RPBE//r²SCAN+rVV10 predicts that the reaction O-H* + SiMe3(NMe2) → O-SiMe3* + HNMe2 (first ligand exchange) on α-quartz SiO2(0001) with 9.7 geminal silanols per nm² (1.44 nm² cell) (remark: not checked against measurements) has a ΔE_ads before reaction (negative if bound) of 0.06 eV, an energy change on going from the separated reactants to the separated products of -0.40 eV, a reaction energy to the adsorbed product state, referenced to the separated reactants, before desorption of -0.23 eV and an energy needed to release the adsorbed product into the gas phase of -0.18 eV.

HSE06-D3(BJ)//r²SCAN+rVV10 with a CCSD(T) cluster correction predicts that the reaction GeCl4(g) + H* → GeCl3* + HCl(g) (exchange with a surface group; the two bonds swap partners) at a surface Si atom on H-terminated Si(110) (1.25 nm² cell) (remark: not checked against measurements) has a pre-reaction adsorption energy (negative = energetically favorable) of -0.40 eV, a final-state energy with the by-product desorbed, referenced to the isolated reactants of -0.08 eV, a ΔE_rxn from separated reactants to products still adsorbed on the surface of -0.30 eV and an energy change on desorption of the product molecule (adsorbed → gas) of 0.22 eV.